DFT results

r2SCAN shifted to the HSE06 gap gives B5O9Y (space group P2_1/c) a photon energy at which the direct absorption coefficient reaches 1 μm⁻¹ of 7.53 eV, a calculated offset of the absorption onset above the band gap of 0.13 eV, a photon energy at which the direct absorption coefficient reaches 10 μm⁻¹ of 7.88 eV, an α_direct at λ = 589 nm of 0.00 per μm and a limiting efficiency of a 0.5-micrometre-thick solar cell based on the direct absorption spectrum of 0.0 %. DFT-r2SCAN predicts that GaNaS2 (space group I-42d) has a formation energy per atom of -1.13 eV/atom. DFT-r2SCAN gives the 119Sn Mössbauer spectrum of Ta3Nb3Sn2 (space group Pmm2) an average isomer shift relative to CaSnO3 or SnO2 of 1.32 mm/s. r2SCAN+U predicts that InMoO4 (space group P-3m1) has an electric field gradient V_zz at Mo of 1.29 ×10²¹ V/m², a (V_xx − V_yy)/V_zz at the Mo site of 0.00, an absolute value of the nuclear quadrupole coupling constant of molybdenum of 0.684 MHz and a highest NQR transition frequency for Mo of 0.205 MHz. DFT-r2SCAN predicts that P3Tc2 (space group C2/m) has a product of resistivity and electron mean free path along the least favourable axis of 62.5 ×10⁻¹⁶ Ω m². r2SCAN+U gives NpO6Pa2 (space group P-3m1) a plasma frequency of 1.24 eV, a root-mean-square Fermi velocity of 1.62 ×10⁵ m/s, an electrical resistivity times electron MFP of 55.0 ×10⁻¹⁶ Ω m², a minimum plasma energy ħω_p of 0.30 eV, a plasma frequency along the direction where it is highest of 1.50 eV and an electrical resistivity times electron mean free path (ρ·λ) for transport along the best axis of 37.7 ×10⁻¹⁶ Ω m². DFT-r2SCAN gives LiO4PPb (space group Pna2_1) a bulk modulus of 50 GPa. r2SCAN+U shifted to the HSE06 gap gives Bi3CrO7 (space group C2221) a long-wavelength index of refraction of 3.79, a high-frequency dielectric constant of 14.4, an optical constant n at 589 nm of 1.63, a birefringence in the long-wavelength limit of 0.473, a birefringence Δn at 589 nm of 0.143 and a photon energy at which the direct absorption coefficient reaches 1 μm⁻¹ of 0.66 eV. r2SCAN with spin–orbit coupling predicts that F2O3Sr2Ti (space group P4/nmm) has a SOC-induced valence-band spin splitting of 0.00 meV, a valence-band spin-splitting coefficient α of 0.00 eV Å, a spin-splitting energy ΔE (CB) of 0.00 meV and a spin-splitting parameter α of the conduction band of 0.00 eV Å. DFT-r2SCAN predicts that Mg8Zn2Ga (space group C2/m) has a number of 3d electrons per zinc atom in filled states of 10, an occupied Zn 3d band center relative to the Fermi level of -7.62 eV, a number of 4s electrons per gallium atom in filled states of 1.7, an occupied Ga 4s band center relative to the Fermi level of -6.35 eV, a number of 4p electrons per gallium atom in filled states of 3.9 and an occupied Ga 4p band center relative to the Fermi level of -2.54 eV. DFT-r2SCAN predicts that Y4ScS4 (space group I4/m) has an average QTAIM charge of Y of 1.49 e, an average QTAIM charge of Sc of 1.16 e and an average QTAIM charge of S of -1.78 e. r2SCAN+U predicts that O4TaV (space group P2/c) has an average Bader volume per Ta atom of 9.1 Å^3, an average Bader volume per V atom of 8.0 Å^3 and an average Bader volume per O atom of 12.2 Å^3. DFT-r2SCAN predicts that Co6MgZr5 (space group Immm) has a bulk modulus of 129 GPa. GW (G0W0 from r2SCAN) predicts that Ga7AlO12 (space group P-1) has a calculated energy band gap of 5.17 eV. DFT-r2SCAN gives Ba3MgO9Ta2 (space group P-3m1) a bulk modulus of 146 GPa. DFT-r2SCAN predicts that Mg3Pd4Zr (space group P4/mmm) has a reflectance (λ = 450 nm) of 51 %, a reflectance (λ = 550 nm) of 57 %, a reflectance (λ = 633 nm) of 64 % and a reflectance (λ = 650 nm) of 66 %. DFT-r2SCAN gives Ga2PtSr (space group Cmcm) a real relative permittivity (n² − k²) at 633 nm of -7.4 and an ε″(633 nm) of 16. r2SCAN+rVV10 predicts that C10H12IN3O (space group P-1) has a shortest H–O distance of 0.98 Å, a shortest H–N distance of 1.03 Å, a shortest C–H distance of 1.08 Å, a shortest C–N distance of 1.34 Å and a shortest H–I distance of 2.51 Å. DFT-r2SCAN predicts that AuLa2Pd3Zn4 (space group P-4m2) has an average volume per atom of 19.7 Å³/atom. DFT-r2SCAN gives Au2Bi2Pd3 (space group C2/m) a mean imaginary dielectric constant ε₂ due to interband transitions at wavelengths of 800 to 2500 nm of 35. DFT-r2SCAN predicts that AuGa2RhSr (space group P4/nmm) has a lightness in the CIE L*a*b* color space of 84, an a* (CIELAB colour) of -4, a b* coordinate in CIELAB colour space of 8 and a CIELAB chroma C* of 9. DFT-r2SCAN gives AlInZn (space group Pm) an average QTAIM charge of Zn of -0.69 e, an average QTAIM charge of In of -0.09 e and an average QTAIM charge of Al of 0.78 e. DFT-r2SCAN gives CuRh4Sn3Sr2 (space group P-4m2) a reflectance (λ = 450 nm) of 51 %, a reflectance (λ = 550 nm) of 53 %, a reflectance (λ = 633 nm) of 55 % and a reflectance (λ = 650 nm) of 55 %. DFT-r2SCAN gives CaAg2 (space group Cmcm) a calcium 3d density of states at the Fermi energy per eV per calcium atom of 0.48 and a silver 4d density of states at the Fermi energy per eV per silver atom of 0.035.